Crystal & Symmetry & System & Method & Remark & Result \\
\hline
single Ge adatom supported on a MoTe$_{2}$ monolayer sheet & - & - & DFT (PBEsol) & not checked against measurements; functionals disagree on its spin & adsorption energy relative to the free atom (negative = bound) -1.470 eV \\
amorphous InGaZnO4 & - & reaction Zn-O + NH3 → Zn-NH2 + H-O of one molecule with one Zn-O bond, at one 1.97 Å bond picked for a low transition state, with the attacked Zn bonded to 5 O, and the leaving O to 2 Zn, 1 Ga and 1 In at angles of 91°, 104° and 148° to the bond & transition-state theory on r2SCAN+rVV10 & not checked against measurements; a learned potential made the glass; other bonds change too; includes the molecule's move from another atom, where it may react more easily; the attacked bond doesn't fully break; a higher saddle may lie on the way; no tunnelling or back reaction & log₁₀ A (pre-exponential factor A in s⁻¹, with zero-point correction, 25 °C) 13.9; log₁₀ A (pre-exponential factor A in s⁻¹, with zero-point correction, 400 °C) 13.7; log₁₀ A (pre-exponential factor A in s⁻¹, with zero-point correction, 900 °C) 13.6 \\
bare Mo(110) surface & - & band of the antisymmetric C-H stretch of CH3 bonded to three Mo (the higher in wavenumber of 2 such; one mode per cell) at the reacting site after the step NMe2* → NMe* + CH3* (earlier: NMe2 is adsorbed alone), cell area 1.1 nm² & r2SCAN+rVV10 & such values missed their lab check in r2SCAN+rVV10; the product may have lower forms & vibrational frequency in the harmonic approximation 2848 cm⁻¹; anharmonic vibrational frequency in the Morse approximation 2694 cm⁻¹; harmonic frequency of the deuterated isotopologue (D replacing H) 2098 cm⁻¹ \\
the gas-phase protolysis Ni(EtCp)2 + HCl → Ni(EtCp)Cl + EtCpH & - & EtCpH: 1-ethylcyclopentadiene & PBE0-D3(BJ)//ωB97X-D3(BJ) & the same calculation in ωB97M-V missed its lab check on transition metals' reaction enthalpies & ΔH$_{r}$(T = 298 K) 1.9 kJ/mol \\
α-aluminium oxide & R-3c, No. 167 & pair made of a lanthanum atom occupying an aluminum lattice site and a hydrogen interstitial defect, charge 0, spin 1/2, about C1 symmetry, nucleus: O with 4 Al at 1.85 to 1.98 Å and 1 H at 2.08 Å, 2.08 Å from the atom with the most spin & DD-PBE0 on HSE06 geometries & this charge is never the stable one & isotropic ¹⁷O hyperfine constant A$_{iso}$ -35.8 MHz; axial component of the ¹⁷O hyperfine tensor, (A∥ − A$_{iso}$)/2 -8.33 MHz; ¹⁷O quadrupole coupling constant 2.25 MHz; Voronoi spin population of the atom 0.045 electrons \\
AlTi$_{2}$C & P6$_{3}$/mmc, No. 194 & vacancy-mediated antimony diffusion, substituting for Al, as a complex with a vacant Al site & optB86b-vdW on r2SCAN geometries & not checked against measurements & solute–vacancy binding energy (positive = attractive) 0.21 eV \\
Zr-O bond scission by aqueous HF$_{2}$⁻ in Zr(OSiH$_{3}$)$_{2}$(OH)-OSiH$_{3}$ (a model cluster for Zr silicate) & - & microsolvated by 3 extra waters, 1 mol/L etchant, metal binds the entering ligand first & ωB97M-V/C-PCM//B3LYP-D4 & this method missed its lab check; includes the metal's uptake of water; the metal may hold too few waters; forms with a further bridge, which can be much lower, were left out & free-energy change from the separated reactants to the third intermediate at 25 °C (scissile bond intact, incoming non-water group coordinated to the metal) -97.3 kJ/mol; fourth transition-state free energy with respect to infinitely separated reactants (zirconium–oxygen bond cleavage, 25 °C) -55.2 kJ/mol; G(product complex) − G(separated reactants) at 25 °C -96.7 kJ/mol \\
TiSi & Pnma & Os migration by the vacancy mechanism, on Ti's site, paired with a vacancy of Ti, axes b < c < a, rich limits set by the pure elements or spontaneous vacancies, ignoring other compounds & RPBE on r2SCAN geometries & the same calculation in r2SCAN missed its lab check; diffusion in real samples may be far faster & activation energy of diffusion with equilibrium vacancies, Ti-rich 5.69 eV; activation energy of diffusion with equilibrium vacancies, Si-rich 4.21 eV \\
the reaction ScCp2Cl* → Sc(cyclo[CCHCHCHCH])CpCl* + H* on Al/Sc-terminated Al3Sc(111) precovered with 15.3 Al per nm² & - & 2.03 nm² cell & harmonic transition-state theory on RPBE//rev-vdW-DF2 & the surface itself rearranges; may be too fast, as any rise to the separated fragments isn't counted & log10 of the reaction probability per incident gas molecule at 300 °C -13.5 \\
bare tetragonal SrTiO3(001), SrO-ended & - & ordered monolayer of the phosphonic acid C8H19O3P (R-PO(OH)2 → RPO3H* + H*, R = octyl, H* on a surface anion), 2.2 molecules/nm², 2 per cell & rev-vdW-DF2 & this kind of calculation missed its lab check; protons moved, so the layer isn't quite the equation's product; includes a rearrangement of the surface & d$_{SAM}$ (top uncoated-surface atom to top adsorbate atom, excl. H) 6.3 Å \\
Si(100)-(2×1), with one Cl on each dimer atom & - & etch step (*Si)SiCl3 + *Si-Cl → *Si-*Si + SiCl4(g), where the two that stay were already bonded before the step (SiCl4 leaving, with a neighbour's Cl; once the site has reacted with 2 Cl2; Ge in place of one of the site's Si neighbours), 1.18 nm² cell & rev-vdW-DF2//r2SCAN+rVV10 & not checked against measurements; includes the strain of a crowded layer; the atom is taken from another neighbour than the equation's & E$_{rxn}$ to the separated products, best site found -1.46 eV \\
alpha-Ga2O3 & R-3c & Cr on Ga's site, neutral, 3 unpaired electrons, 1e20 defects/cm³, averaged over directions & PBEsol (partly with r2SCAN force constants) + T-matrix and Boltzmann transport & the same calculation in r2SCAN missed its lab check; leaves out scattering by the defect's spin or reorientation & LTC at 300 K with the defect modelled solely by its mass difference ΔM 15.2 W m-1 K-1; phonon thermal conductivity at 300 K with defect-induced force-constant changes but no mass difference 15.0 W m-1 K-1 \\
indium zinc oxide (amorphous, 1 In per 3 Zn) & - & O atom (bonded to 2 In and 2 Zn; 3.47 Å from the defect) at an O vacancy (charge 0; the missing O was bonded to 3 In and 1 Zn; nearest metals In at 1.8 Å, In at 2.0 Å, Zn at 2.5 Å, In at 2.7 Å and In at 3.5 Å) & HSE06 on r2SCAN geometries & such values missed their lab check; a learned potential made the glass; it may ionize in a larger cell & C_Q(¹⁷O) 2.46 MHz \\
OH⁻-mediated Si–N bond breaking in the Si(NH$_{2}$)$_{3}$-NH$_{2}$ cluster model of silicon nitride in water & - & +1 explicit H2O, [etchant] = 1 M, associative route & PBE0-D3(BJ)/SMD//B3LYP-D4 & this method missed its lab check; with so few waters the barrier may be far off; ωB97M-V's Si-N barriers are far below those from measured etch rates & ΔG‡ at 25 °C (maximum rise in G from the reactants or any prior minimum) 67.8 kJ/mol; lg(k/s⁻¹) per bond from Eyring theory at 25 °C and c(etchant) = 1 mol/L 0.9 \\
α-cristobalite SiO$_{2}$(101) surface with 4.9 single silanol groups per nm² & - & band of the bend of OH bonded to Hf and Si (one mode per cell) at the reacting site after the step O-HfCl3* + H → O-HfCl2* + HCl (earlier: HfCl4 binds at O-H and loses Cl as HCl), cell area 1.6 nm² & DFT (PBEsol) & such values missed their lab check in r2SCAN+rVV10; the product may have lower forms & vibrational frequency in the harmonic approximation 1079 cm⁻¹ \\
interstitial H$_{2}$ molecule in a-InGaZnO of composition In:Ga:Zn = 5:1:3 & - & averaged over sites bordering voids & r2SCAN + transition-state theory & a learned potential made the glass; not checked against measurements & log10(Γ/s⁻¹) for H$_{2}$ site-to-site hopping via the lowest barrier, q = 0, T = 100 °C -2.7; log10(Γ/s⁻¹) for H$_{2}$ site-to-site hopping via the lowest barrier, q = 0, T = 250 °C 1.6; log10(Γ/s⁻¹) for H$_{2}$ site-to-site hopping via the lowest barrier, q = 0, T = 400 °C 4.0 \\
bare Ru(0001) surface & - & band of the bend of CH bonded to two C (mixed with the bend of CH bonded to two C and Ru; one mode per cell) at the reacting site before the step C5H5* + H* → CpH (earlier: CpH dissociates at a bond to H), cell area 1.0 nm² & r2SCAN+rVV10 & - & band composition (share of the assigned motion) 57 % \\
2H-WSe2 & P63/mmc & O on Se's site next to P on Se's site, 2H polytype, at the measured lattice, charge -1, C3v symmetry, local vibrational mode: the 3rd highest of 5 & DFT (r2SCAN) & - & mode kinetic energy fraction on the defect P 0.82; mode kinetic energy fraction on the defect O 0.04; kinetic energy fraction of the mode localised on the largest contributor of the 3 W neighbours at 2.07 Å from the defect O 0.04; fraction of the mode's kinetic energy on a W atom 2.07 Å from the defect's O atom (2nd largest fraction among 3 such atoms) 0.04; 3rd largest fractional contribution to the mode kinetic energy among the 3 W neighbors 2.07 Å away from the O of the defect 0.04; angle between the c axis and the displacement of the defect P atom 0 degrees \\
PtF6 adsorbed on Si-terminated PtSi(011) (axes b < a < c) precovered with 5.7 I per nm² & - & 1.58 nm² cell & rev-vdW-DF2 & this method missed its lab check on clean surfaces; the surface itself rearranges; includes a transfer of charge that depends on the cell, and is probably overstated; an adsorbed state may be short-lived; only a state on top of the layer, and a chemisorbed one may have been missed & surface binding energy of the adsorbate, E$_{b}$ (negative if bound) -2.68 eV \\
clean (001) face of TiSi$_{2}$ in the C54 structure & - & N atom (in C6H18N3Ti; bonded to 2 C and Ti, and to Ti of the surface; one of 2 alike) of reacted TiCp(NMe2)3 (split into C6H18N3Ti (on Si and Ti) and C5H5 (on Ti)), θ = 0.64 nm⁻² & RPBE ΔSCF on r2SCAN+rVV10 geometries & its lab check passed, but had no case like this; the thin slab distorts; the surface is metastable, as it has a lower form; other products may be lower & BE(N 1s) relative to the Fermi edge with single-line experimental calibration 398.34 eV \\
HZO & Pc, No. 7 & pair made of a strontium atom occupying a hafnium lattice site and a tungsten atom occupying a hafnium lattice site, atomically ordered alloy, global-minimum geometry for each charge state q & DFT (r2SCAN) & the supercell may bias an open shell's anisotropy; not checked against measurements & dE_f/dε_∥ ((001) biaxial strain, tension positive, charge state -2, E$_{F}$ = E$_{VBM}$) -204 meV/%; formation energy strain slope, uniaxial tension ∥ [100], q = -2, E$_{F}$ − E$_{VBM}$ = 0 -17 meV/% \\
amorphous GeSe & - & reaction Ge-Se + H2O → Ge-OH + H-Se of one molecule with one Ge-Se bond, mean over 2 typical bonds & r2SCAN on r2SCAN+rVV10 geometries & barely checked against measurements; a learned potential made the glass; probably about 0.2 eV too low, to judge by coupled cluster on molecules; many such bonds gave no path; at some sites it includes the molecule's move from another atom, where it may react more easily & reaction barrier measured from the molecule's most stable state beside the bond 1.34 eV \\
a-InGaZnO (In:Ga:Zn = 1:4:1) & - & In atom (with a share of the trapped electrons; neighbours O at 2.03, 2.13 and 2.16 Å; nearest metal Ga at 2.59 Å; 4.21 Å from the defect) at interstitial H (charge -1; as a hydroxyl; nearest metals Ga at 2.5 Å, Zn at 2.5 Å, Ga at 2.5 Å, Ga at 2.5 Å and Ga at 2.7 Å) & LAK ΔSCF on r2SCAN geometries & not checked against measurements; a learned potential made the glass; metals trap two of the electrons, and in HSE06 such forms are almost never as stable as charge +1; includes a lasting rearrangement of the glass; without the cell's charged background, about 0.2 eV higher per unit of positive charge & In 3d chemical shift in binding energy, referenced to the average of all In sites in the defect-free film -0.23 eV \\
a-InGaZnO (In:Ga:Zn = 3:2:1) & - & O atom (bonded to 2 In, 1 Ga and 1 Zn at 1.96 to 2.32 Å), defect-free quenched configuration #8 & HSE06 on r2SCAN geometries & such values missed their lab check; a learned potential made the glass & C_Q(¹⁷O) -2.70 MHz \\